Calculated properties

formula	space group	system	theory	result
orthorhombic Zn(NH3)CO3	Pna21	-	r2SCAN+rVV10 and r2SCAN	largest longitudinal piezoelectric stress constant 0.29 C/m²; maximum d_33 over all directions 11.9 pC/N; maximum shear piezoelectric charge constant 15.4 pC/N; absolute value of the hydrostatic piezoelectric modulus d_h 10.2 pC/N; maximum longitudinal piezoelectric voltage coefficient 271 mV m/N; maximum thickness-mode electromechanical coupling coefficient k_t² 5.4 %
monoclinic CASN (CaAlSiN3)	P21	hole-type charge carriers	r2SCAN with spin–orbit coupling	absolute Seebeck coefficient S(T = 600 K) at doping level N = 1e+18 cm⁻³ 726 μV/K; absolute Seebeck coefficient S(T = 600 K) at doping level N = 1e+19 cm⁻³ 528 μV/K; absolute Seebeck coefficient S(T = 600 K) at doping level N = 1e+20 cm⁻³ 330 μV/K; absolute Seebeck coefficient S(T = 600 K) at doping level N = 1e+21 cm⁻³ 146 μV/K
monoclinic LiSr2ReN4	P21/m	-	r2SCAN meta-GGA	root-mean-square displacement of Li along one axis at 298 K 0.115 Å; root-mean-square displacement of Sr along one axis at 298 K 0.088 Å; root-mean-square displacement of Re along one axis at 298 K 0.064 Å; root-mean-square displacement of N along one axis at 298 K 0.093 Å
monoclinic InAl2As3	Cc	-	HSE06 hybrid DFT	high-frequency dielectric constant ε_∞ 9.00; refractive index (RI) 3.00; birefringence δ 0.025; below-gap reflectance 0.250; electronic part of the polarisability (α_el) 25.3 Å³ per formula unit
Na3SbO4	P2/c	at 300 K	r2SCAN meta-GGA	percentage ratio of third-order to harmonic forces under classical thermal sampling 17; 100 × τ_4ph⁻¹/τ_total⁻¹ for heat-carrying modes 18; percent of lattice heat conduction due to interband phonon tunneling 12
monoclinic Ca2ScSbO6	P21/c	-	r2SCAN meta-GGA	vibrational free energy at 50 K 65 meV per atom; vibrational free energy at 100 K 64 meV per atom; vibrational free energy at 200 K 56 meV per atom; vibrational free energy at 298 K 41 meV per atom; vibrational free energy at 600 K -43 meV per atom; vibrational free energy at 1000 K -210 meV per atom
hexagonal lanthanum chloride	-	at T = 600 K	r2SCAN+rVV10	percentage ratio of third-order to harmonic forces under classical thermal sampling 25; 100 × τ_4ph⁻¹/τ_total⁻¹ for heat-carrying modes 9; percent of lattice heat conduction due to interband phonon tunneling 17
orthorhombic Ba2YInSe5	Cmc21	-	r2SCAN+rVV10	P_sp 27.8 μC/cm2; upper limit of the energy barrier to polarisation reversal 153 meV per atom; polar well depth ΔE per atom (upper bound) 153 meV per atom; upper bound on the theoretical polarization switching field 71.3 MV/cm; E_nonpolar − E_polar 153 meV per atom